Simulation summary

wurtzite-structure AlN with 33.3% of its cation sites occupied by Lu, (0001) film, εxx = εyy = +3%, single SQS cell (Al32Lu16N48)
functional: r²SCAN+rVV10
effective coordination number of Al: 3.9
average first-shell bond length of Al: 1.938 Å
effective coordination number of Lu: 4.2
average first-shell bond length of Lu: 2.201 Å
effective coordination number of N: 3.6
average first-shell bond length of N: 1.987 Å

layered hexagonal (held flat) AlN with Sc on 41.7% of the cation sites, clamped to the wurtzite phase's (0001) plane at +3% biaxial strain, one quasi-random Al28Sc20N48 cell
functional: r²SCAN+rVV10
effective coordination number of Al: 4.3
average first-shell bond length of Al: 1.953 Å
effective coordination number of Sc: 4.7
average first-shell bond length of Sc: 2.096 Å
effective coordination number of N: 4.4
average first-shell bond length of N: 2.005 Å

wurtzite-structure Al0.67Sc0.33N with 2.08% of its cation sites occupied by B, no applied stress, one SQS realization with cell contents Al31Sc16BN48
functional: r²SCAN+rVV10
effective coordination number of Al: 4.0
average first-shell bond length of Al: 1.905 Å
effective coordination number of Sc: 4.0
average first-shell bond length of Sc: 2.078 Å
effective coordination number of B: 3.0
average first-shell bond length of B: 1.518 Å

wurtzite Al0.67Sc0.33N with Be on 2.08% of the cation sites and O on 2.08% of the anion sites, no applied stress, one SQS realization with cell contents Al31Sc16BeN47O
functional: r²SCAN+rVV10
effective coordination number of Al: 4.0
average first-shell bond length of Al: 1.906 Å
effective coordination number of Sc: 4.0
average first-shell bond length of Sc: 2.070 Å
effective coordination number of Be: 3.0
average first-shell bond length of Be: 1.719 Å

layered hexagonal (held flat) Al0.67Sc0.33N with La on 16.7% of the cation sites, clamped to the wurtzite phase's (0001) plane at +1% biaxial strain, one quasi-random Al24Sc16La8N48 cell
functional: r²SCAN+rVV10
effective coordination number of Al: 3.6
average first-shell bond length of Al: 1.897 Å
effective coordination number of Sc: 4.3
average first-shell bond length of Sc: 2.104 Å
effective coordination number of La: 4.3
average first-shell bond length of La: 2.356 Å

ZB AlN containing 12.5% calcium and 12.5% hafnium (cation basis), no applied stress, one SQS realization with cell contents Al36Ca6Hf6N48
functional: r²SCAN+rVV10
effective coordination number of Al: 3.9
average first-shell bond length of Al: 1.911 Å
effective coordination number of Hf: 4.0
average first-shell bond length of Hf: 2.038 Å
effective coordination number of Ca: 4.0
average first-shell bond length of Ca: 2.258 Å

polar orthorhombic (Pca21) HfO2 with Al on 6.25% of the cation sites and Nb on 6.25% of the cation sites, (001) film at 0% biaxial strain, one quasi-random Hf28Al2Nb2O64 cell
functional: r²SCAN+rVV10
effective coordination number of Al: 5.7
average first-shell bond length of Al: 1.960 Å
effective coordination number of Hf: 6.6
average first-shell bond length of Hf: 2.124 Å
effective coordination number of Nb: 6.4
average first-shell bond length of Nb: 2.036 Å

Al-substituted polar orthorhombic ZrO2 with Al on 6.25% of cation sites and 1.56% of the O sites vacant to compensate it, polar-phase (111) in-plane lattice, ε∥ = +1%, this phase in its lowest-energy epitaxial orientation, single quasirandom Zr30Al2O63 supercell
functional: r²SCAN+rVV10
effective coordination number of Al: 5.0
average first-shell bond length of Al: 1.904 Å
effective coordination number of Zr: 6.5
average first-shell bond length of Zr: 2.139 Å
effective coordination number of O: 3.2
average first-shell bond length of O: 2.121 Å

ZB Al0.67Sc0.33N containing 8.33% magnesium and 8.33% titanium (cation basis), no applied stress, one SQS realization with cell contents Al24Sc16Ti4Mg4N48
functional: r²SCAN+rVV10
effective coordination number of Al: 4.0
average first-shell bond length of Al: 1.914 Å
effective coordination number of Sc: 3.9
average first-shell bond length of Sc: 2.073 Å
effective coordination number of Mg: 4.0
average first-shell bond length of Mg: 2.081 Å

Zn-Zr co-doped wurtzite Al0.75Sc0.25N with 2.08% Zn and 2.08% Zr on the cation sites, no applied stress, one SQS realization with cell contents Al34Sc12ZrZnN48
functional: r²SCAN+rVV10
effective coordination number of Al: 4.0
average first-shell bond length of Al: 1.901 Å
effective coordination number of Sc: 4.0
average first-shell bond length of Sc: 2.076 Å
effective coordination number of Zn: 4.0
average first-shell bond length of Zn: 2.035 Å

layered hexagonal AlN doped with 16.7 cat% Sc, held flat, no applied stress, one SQS realization with cell contents Al40Sc8N48
functional: r²SCAN+rVV10
effective coordination number of Al: 4.6
average first-shell bond length of Al: 1.961 Å
effective coordination number of Sc: 4.9
average first-shell bond length of Sc: 2.093 Å
effective coordination number of N: 4.6
average first-shell bond length of N: 1.978 Å

Al-substituted polar orthorhombic HfO2 with Al on 6.25% of cation sites and 1.56% of the O sites vacant to compensate it, (111) film, εxx = εyy = -1%, single SQS cell (Hf30Al2O63)
functional: r²SCAN+rVV10
effective coordination number of Al: 5.0
average first-shell bond length of Al: 1.895 Å
effective coordination number of Hf: 6.6
average first-shell bond length of Hf: 2.117 Å
effective coordination number of O: 3.3
average first-shell bond length of O: 2.101 Å